Calculated properties

1. tetragonal ordered Mg0.25Cd0.75Te (I-42m): HSEsol V/N 34 Å³ per atom